Calculated properties

PBEsol ΔSCF on r2SCAN+rVV10 geometries gives a surface Hf atom (bonded to 6 O, and to F of the adsorbate; 3.3 Å below the adsorbate-free surface's top heavy atom; one of 2 alike) beside intact adsorbed TaF5 on amorphous HfO2 with 6.7 OH groups/nm² (coverage 0.84 per nm²) (remark: its lab check passed, but had no case like this; one small patch, and a learned potential made the glass; its calibration, in a metal, may not carry over; less sure for a transition metal in a compound) a Hf 4f7/2 core-level binding energy (CLBE, from the surface's pre-adsorption vacuum level, aligned to one measured peak) of 20.42 eV.